Computed values

Formula  System  Theory  Remark  Result
one Ru atom on free-standing pristine monolayer 1H-MoS2, at 2% biaxial tension  at the transition state for passing through  r2SCAN+rVV10  -  distance from the sheet's mid-plane 0.68 Å; Bader charge of Ru 0.31 e; Hirshfeld moment of Ru 0.04 μB; net spin moment 0 μB; shortest Ru-S distance 2.23 Å; shortest Ru-Mo distance 2.44 Å
isolated Ta atom on a suspended pristine 1H-MoSe2 monolayer  at its most stable site  r2SCAN+rVV10  a lower state that displaces an atom of the sheet isn't counted  distance from the sheet's mid-plane 0.00 Å; Bader charge of Ta 1.44 e; Hirshfeld moment of Ta 0.14 μB; net spin moment 1 μB; shortest Ta-Se distance 2.50 Å; shortest Ta-Mo distance 2.55 Å
one Ta atom on free-standing pristine monolayer 1H-MoS2  at its deepest site  r2SCAN+rVV10  a lower state that displaces an atom of the sheet isn't counted  distance from the sheet's mid-plane 1.72 Å; Bader charge of Ta 1.38 e; Hirshfeld moment of Ta 0.23 μB; net spin moment 1 μB; shortest Ta-S distance 2.31 Å; shortest Ta-Mo distance 2.40 Å
single Sb adatom on suspended single-layer 1H-MoS2 in which one vertical S pair is replaced by O  adatom at its binding site  r2SCAN+rVV10  this method missed its lab check  distance from the sheet's mid-plane 4.09 Å
single-atom Cr on a free-standing graphene monolayer with a C divacancy  saddle-point geometry for through-sheet diffusion  r2SCAN+rVV10  -  distance from the sheet's mid-plane 0.00 Å; Bader charge of Cr 1.38 e; Hirshfeld moment of Cr 2.35 μB; net spin moment 2 μB; shortest Cr-C distance 1.83 Å; deformation energy of the sheet 2.42 eV
single Ir atom on unsupported 1H-phase MoSe2 monolayer with a pore left by removing one Mo and its full shell of six Se  adatom at its binding site  r2SCAN+rVV10  this method missed its lab check  distance from the sheet's mid-plane 0.00 Å
one Li atom on free-standing monolayer 1H-WS2 with one W vacancy  where it lands  r2SCAN+rVV10  this method missed its lab check  distance from the sheet's mid-plane 2.52 Å
isolated Fe atom on a suspended pristine 1H-MoTe2 monolayer  adatom at its binding site  r2SCAN+rVV10  this method missed its lab check  distance from the sheet's mid-plane 3.29 Å